DFT results

Within optB86b-vdW, GaNb₄Si (I422) (remark: doubtful: it includes the strain energy of another functional's geometry) is found to have an E_form of -0.42 eV atom⁻¹.
AsN₃Nb₂Ta₂ (Pmm2) was studied in AM05, where its calculated band gap equals 0.00 eV.
Within GW (G0W0@r²SCAN), Ag₂SeSnTe₂ (Cmc2₁) is found to have a calculated direct band gap of 0.374 eV.
Within CHGNet 0.3.0 (machine-learned potential), CoInMn₂ (F4̄3m) (-1.5% biaxial (111) strain at constant perpendicular cell length) (remark: not the ground state; without LO-TO splitting) is found to have a highest phonon wavenumber at q = 0 (without LO–TO splitting) of 211 cm⁻¹.
Within PET-OMat-S (machine-learned potential), IrPdSi₂ (Pmc2₁) is found to have a bulk modulus B_0 of 177 GPa.
AlGaLu₂O₁₂W₂ (P3̄) was studied in mBEEF (remark: doubtful: it includes the strain energy of another functional's geometry), where its E_form equals -2.73 eV atom⁻¹.
As2O2Se (I4/mmm) was studied in DFT (r2SCAN), where its D(E) averaged from about 0.2 eV below to about 0.2 eV above E_F equals 0.041 states/eV per atom.
Within DFT-PBEsol, Ga₄Pt₂ScSr (Amm2) is found to have an E_form of -0.76 eV atom⁻¹.
CoFeGaV (F4̄3m) was studied in DFT-PBEsol, where its D(E) averaged from about 0.2 eV below to about 0.2 eV above E_F equals 0.816 states/eV per atom, its Fermi-surface average of v_F equals 1.502 10⁵ m/s, its spin polarization near the Fermi level equals 81.19 % and its highest spin magnetic moment among all atomic sites equals 0.565 μB.
Within DFT (r2SCAN), CdO₂Se₂Sr₂Zn (Cm) is found to have a CBM effective mass of 0.24 m_e.
Within DFT (LDA), GeS₆Si₂ (Fdd2) is found to have a CBM effective mass of 0.85 m_e.
Within DFT (r2SCAN), KO₂Sc (R3m) (remark: without LO-TO splitting) is found to have a highest phonon wavenumber at q = 0 (without LO–TO splitting) of 532 cm⁻¹.
Within DFT (LDA), ZrGa2Si (P4/mmm) is found to have a cell volume per atom of 16.1 Å^3/atom.
Mn₂P (I4/mcm) was studied in BLYP (remark: without LO-TO splitting), where its highest phonon wavenumber at q = 0 (without LO–TO splitting) equals 435 cm⁻¹.
Within r²SCAN+SOC, AlB₃P₂Sb₂ (Cmm2) (under 3 GPa) is found to have a D(E) averaged from about 0.2 eV below to about 0.2 eV above E_F of 0.019 states/eV per atom.
CaCoH₆Li (F4̄3m) (+2% biaxial (110) strain at constant perpendicular cell length) was studied in DFT (LDA), where its elastic strain energy equals 2.177 meV/atom and its ⟨σ_∥⟩ (tension positive) equals 2.378 GPa.
Within r²SCAN+D3(BJ), GaIn₃S₂Se₂ (R3m) (remark: without LO-TO splitting) is found to have a highest phonon wavenumber at q = 0 (without LO–TO splitting) of 292 cm⁻¹.
AlGeRu₂ (P4/mmm) was studied in hybrid DFT (HSE06) (remark: without LO-TO splitting), where its highest phonon wavenumber at q = 0 (without LO–TO splitting) equals 360 cm⁻¹.
Al₂CTi₆ (P6̄2m) was studied in DFT (LDA), where its cell volume per atom equals 14.3 Å^3/atom.
Within PET-OMAD-S+D3(BJ) (machine-learned potential), AuNaSe (F4̄3m) is found to have a v_L (polycrystal) of 3.246 km s⁻¹, a S-wave velocity of the polycrystalline material of 1.592 km s⁻¹ and a Debye temperature Θ_D from the average sound velocity of 194.6 K.
Within PET-MAD-S 1.6 (machine-learned potential), Al₄BiP₃ (R3m) is found to have a lowest Γ-point phonon frequency excluding acoustic modes (imaginary reported as negative) of 47.87 cm⁻¹.
As₃In₅P₂ (Cm) (under 3 GPa) was studied in PET-OMAD-S (machine-learned potential), where its cell volume per atom equals 25.8 Å^3/atom.
Within LAK, CsCaI3 (Cmcm) is found to have a harmonic mean of the directional hole effective masses of 1.020 m_e.
Within BEEF-vdW, GeSi₃TiW (P4mm) is found to have a D(E) averaged from about 0.2 eV below to about 0.2 eV above E_F of 0.344 states/eV per atom.